DFT results

* InGaZnO₄ in the amorphous phase, O atom (bonded to 2 In and 1 Ga; 3.91 Å from the defect) at interstitial H (charge -1; as H on metal; nearest metals In at 1.8 Å, Zn at 2.0 Å, Ga at 2.9 Å, Ga at 3.0 Å and Ga at 3.2 Å): LAK on r²SCAN geometries (remark: such values missed their lab check; a learned potential made the glass; usually not the lowest form at this charge; includes a lasting rearrangement of the glass) ¹⁷O quadrupole coupling C_Q (eQV_zz/h) -4.86 MHz
* α-cristobalite SiO2(101) with 4.9 single silanols per nm², reaction O-Sn(NMe2)3* + NH3 → O-Sn(NH2)(NMe2)2* + HNMe2 (co-reactant's ligand exchange; following O-H* + Sn(NMe2)4 → O-Sn(NMe2)3* + HNMe2; the grafted Sn is bonded to one O of the surface), 1.63 nm² cell: transition-state theory on r²SCAN+rVV10 (remark: this method missed its lab check on barriers; the products lie above the transition state) log10 r (r in s⁻¹ per free site), from the gas phase at 1 Torr and 300 °C 4.4, log10 r (r in s⁻¹ per free site), from the gas phase at 1 Torr and 400 °C 3.9, log10 of the surface reaction rate constant in s⁻¹, starting from the adsorbed state, at 100 °C 7.7, log10 of the surface reaction rate constant in s⁻¹, starting from the adsorbed state, at 200 °C 8.5, log10 of the surface reaction rate constant in s⁻¹, starting from the adsorbed state, at 300 °C 9.0, log10 of the surface reaction rate constant in s⁻¹, starting from the adsorbed state, at 400 °C 9.4